We ran r2SCAN+rVV10 on ZnZr (R-3m, rhombohedral) and found that its E_f is -0.30 eV per atom.

When AgFe3O6 (R3, rhombohedral) is calculated with r2SCAN+U, the E_f is -1.25 eV per atom.

When Cs2Ge2Hg3Te8 (C2, monoclinic) is calculated with r2SCAN+rVV10, the E_f is -0.39 eV per atom.

When BMnV (P-62m, hexagonal) is calculated with DFT-PBE, the E_f is -0.61 eV per atom.

We ran r2SCAN+U on BiFeO6Sr2 (P2_1/c, monoclinic) and found that its E_f is -2.19 eV per atom.

When o-N4Zr3 is calculated with DFT (r2SCAN), the E_f is -1.81 eV per atom.

When Br6SrTh (P-31c, trigonal) is calculated with r2SCAN+rVV10, the E_f is -2.08 eV per atom.

When face-centered cubic Pb is calculated with DFT (r2SCAN), the E_f is 0.00 eV per atom.

We ran r2SCAN+U on LiVPO4 (Cmcm) and found that its E_f is -2.55 eV per atom.

When F3FeH4N (P-4m2, tetragonal) is calculated with r2SCAN+rVV10, the E_f is -1.46 eV per atom.

We ran DFT (r2SCAN) on MoNiSi (P-62m, hexagonal) and found that its E_f is -0.46 eV per atom.

When MoN2Sr (P6_3/mmc, hexagonal) is calculated with DFT-PBE, the E_f is -0.61 eV per atom.